hybrid DFT (HSE06) gives a silicon–carbon divacancy (Va_{Si}–Va_{C}) in 4H-carborundum (#186) (4H polytype, charge -3, spin 1/2, on the hexagonal site of C and the quasi-cubic site of Si, about Cs symmetry, nucleus: C with 4 Si at 1.87 to 1.90 Å, 4.82 Å from the atom with the most spin, mean of 2 alike) an A(¹³C) principal value (smallest in magnitude) of 25.8 MHz, a principal ¹³C hyperfine coupling constant of intermediate magnitude of 26.1 MHz, a ¹³C hyperfine tensor eigenvalue with the largest absolute value of 35.1 MHz and a core-polarization contribution to the ¹³C isotropic hyperfine coupling constant of -2.56 MHz.

hybrid DFT (HSE06) predicts that B on C's site next to a vacancy of C in C (Fd-3m) (charge -1, spin 1, about C3v symmetry, nucleus: C with 4 C at 1.50 to 1.55 Å, 1.5 Å from the atom with the most spin, mean of 6 alike) has an A(¹³C) principal value (smallest in magnitude) of -4.85 MHz, a principal ¹³C hyperfine coupling constant of intermediate magnitude of -7.81 MHz, a ¹³C hyperfine tensor eigenvalue with the largest absolute value of -8.26 MHz and a core-polarization contribution to the ¹³C isotropic hyperfine coupling constant of 0.67 MHz.